Simulation summary

We ran HSE on IrSb (space group P63mc) (remark: doubtful: it includes the strain energy of another functional's geometry) and found that its formation energy is 0.20 eV/atom.
We ran SevenNet-l3i5 (machine-learned potential) on Ru4Rh (space group I4/m) and found that its formation energy is 0.06 eV/atom.
When MnFe5Al6 (space group P4/mmm) (+1.12% shear deformation between [110] and [001]) is calculated with PBEsol+SOC, the density of states within about 0.4 eV of the Fermi level is 1.096 states/eV per atom, the largest spin moment on one atom is 2.157 μB and the largest orbital moment on one atom, in size is 0.045 μB.
When POI3 (space group Pmn2_1) is calculated with HSE06+D3, the calculated smallest direct gap is 3.274 eV and the hole mass (harmonic mean over directions) is 1.229 m_e.
When CaFeAgSi2 (space group I-4m2) is calculated with PBEsol+SOC (remark: not the ground state), the density of states within about 0.2 eV of the Fermi level is 0.718 states/eV per atom, the largest spin moment on one atom is 1.907 μB and the largest orbital moment on one atom, in size is 0.053 μB.
We ran r2SCAN+rVV10 on CO2 (space group Fm-3m) and found that its density is 3.321 g/cm³, its mean distance to the nearest neighbour is 1.926 Å, its lattice constant a is 4.448 Å and its shortest distance from C to another atom is 1.926 Å. In the lab, CO2 (solid, Pa-3) shows a density of 1.56 g/cm³ (solid).
When In3AlNAs3 (space group P3m1) (+1.2% biaxial strain in the (0001) plane) is calculated with GFN1-xTB (tight binding), the volume is 23.0 Å³/atom.
When C10H14O4Pt (space group P-1) (under 2 GPa) is calculated with HSE06+D3, the electron effective mass is 2.28 m_e.
When IrCo2Ni2Si10 (space group R3m) is calculated with r²SCAN, the formation energy is -0.43 eV/atom.
We ran SevenNet-0 (machine-learned potential) on SrCa3MgIn3 (space group R3m) (R3m ordering, 25% unlike pairs) and found that its formation energy is -0.38 eV/atom.
When In2PSb (space group P3m1) is calculated with r2SCAN+SOC, the formation energy is -0.24 eV/atom.
We ran PET-MAD-S 1.6 (machine-learned potential) on Pb3Cd2S3Te2 (space group R3m) and found that its volume is 27.1 Å³/atom.